Calculated properties

compound  space group  system  method  a [angstrom]  c-axis lattice parameter [angstrom]  average distance from the impurity site to the 10 nearest atoms [angstrom]  ΔV_atom/V_atom [%]
InTe  I4/mcm  Ga_In (10-fold site), 1 in 16  DFT (PBEsol)  8.278  7.070  3.467  -0.824